With PBEsol, we obtain for Nb12Ga6B5C (P-31m) (remark: doubtful) an energy relative to the composition-weighted average of Nb2GaC and Nb2GaB in their P63/mmc forms of -9.639 meV per atom.